optB88-vdW//rev-vdW-DF2 run on CHOH* dissociation to CH* + OH* on Mo3Si(110)-Si (remark: the same calculation in rev-vdW-DF2 missed its lab check) finished: intrinsic activation energy of the surface step, from the adsorbed reactant = 0.38 eV
rev-vdW-DF2 run on CH3C* dissociation to CH3* and C* over Si-terminated tetragonal MoSi2 (112) (remark: this method missed its lab check) finished: intrinsic activation energy of the surface step, from the adsorbed reactant = 2.40 eV
optB88-vdW//rev-vdW-DF2 run on the reaction AlHF2* → AlF2* + H* on Al/Co-terminated CoAl(110) (remark: the same calculation in rev-vdW-DF2 missed its lab check) finished: intrinsic activation energy of the surface step, from the adsorbed reactant = 0.04 eV, TS energy vs. gas-phase reactant = -2.56 eV
r2SCAN+rVV10//rev-vdW-DF2 run on the reaction TiI3* → TiI2* + I* on N/Ti-terminated TiN(100) (remark: the same calculation in rev-vdW-DF2 missed its lab check; the saddle has no imaginary mode on a rigid slab) finished: intrinsic activation energy of the surface step, from the adsorbed reactant = 0.60 eV
rev-vdW-DF2 run on decomposition of adsorbed Rh(CH2CHCH2)3 to adsorbed Rh(CH2CHCH2)2 and adsorbed CH2CHCH2 on the Rh(111) surface (remark: this method missed its lab check; it probably has a faster way to split; the saddle is mainly another motion than the bond's breaking) finished: intrinsic activation energy of the surface step, from the adsorbed reactant = 0.46 eV, TS energy vs. gas-phase reactant = -0.83 eV
optB88-vdW//rev-vdW-DF2 run on the reaction MoO2(NH3)Cl* → MoO2Cl* + NH3* on Mo/N-terminated β-Mo2N(001) (remark: the same calculation in rev-vdW-DF2 missed its lab check; DFT didn't follow the whole path) finished: intrinsic activation energy of the surface step, from the adsorbed reactant = 0.16 eV
rev-vdW-DF2 run on Me-amd* + BH2* formation from BH2N(C(CH3)(NCH3))(CH3)* on a (111)-oriented Cu surface, Me-amd: N,N'-dimethylacetamidinate (remark: this method missed its lab check) finished: intrinsic activation energy of the surface step, from the adsorbed reactant = 1.13 eV, TS energy vs. gas-phase reactant = -0.04 eV
rev-vdW-DF2 run on H-transfer step from adsorbed CH3CH(CH3)CH3 to the Ru(10-11) surface, CH3CH(CH3)CH3* → CH3C(CH3)CH3* + H* (remark: this method missed its lab check) finished: intrinsic activation energy of the surface step, from the adsorbed reactant = 0.67 eV, TS energy vs. gas-phase reactant = 0.11 eV
optB88-vdW//rev-vdW-DF2 run on decomposition of adsorbed CH3N(CH)N to adsorbed CH3NN and adsorbed CH on the Pt(111) surface (remark: the same calculation in rev-vdW-DF2 missed its lab check) finished: intrinsic activation energy of the surface step, from the adsorbed reactant = 0.75 eV
rev-vdW-DF2 run on breakup of surface-bound CH2C(O)CHCC into an adsorbed CH2CCHCC fragment and one oxygen adatom on the scandium/silicon-terminated (010) face of ScSi (c the shortest axis, b the longest) (remark: this method missed its lab check) finished: intrinsic activation energy of the surface step, from the adsorbed reactant = 1.35 eV
r2SCAN+rVV10//rev-vdW-DF2 run on dissociation of Ti(CH3)* into Ti(CH2)* and H* on the Si-terminated TiSi(210) surface (lattice parameters b < c < a) (remark: the same calculation in rev-vdW-DF2 missed its lab check) finished: intrinsic activation energy of the surface step, from the adsorbed reactant = 1.21 eV
r2SCAN+rVV10//rev-vdW-DF2 run on decomposition of adsorbed Ir(CH2CHCH)(CO)3 to adsorbed Ir(CO)3 and adsorbed CH2CHCH on Al/Ir-terminated IrAl(110) (remark: the same calculation in rev-vdW-DF2 missed its lab check) finished: intrinsic activation energy of the surface step, from the adsorbed reactant = 0.35 eV
rev-vdW-DF2 run on elementary step CH3N* → CH3* + N* over the nitrogen-terminated (10-11) facet of ε-phase TaN (remark: this method missed its lab check) finished: intrinsic activation energy of the surface step, from the adsorbed reactant = 1.53 eV
RPBE//rev-vdW-DF2 run on H-transfer step from adsorbed CH2CHCHCH2 to the Mo(110) surface, CH2CHCHCH2* → CH2CHCHCH* + H* finished: intrinsic activation energy of the surface step, from the adsorbed reactant = 0.58 eV, TS energy vs. gas-phase reactant = -0.92 eV
optB88-vdW//rev-vdW-DF2 run on the reaction CoH(PF3)3* → Co(PF3)3* + H* on Co/Si-terminated CoSi(100) (remark: the same calculation in rev-vdW-DF2 missed its lab check) finished: intrinsic activation energy of the surface step, from the adsorbed reactant = 0.25 eV
RPBE//rev-vdW-DF2 run on the reaction CN* → C* + N* on Ni-terminated δ-Ni2Si(100) (axes b < a < c) (remark: the surface itself rearranges; a much lower path may exist) finished: intrinsic activation energy of the surface step, from the adsorbed reactant = 3.05 eV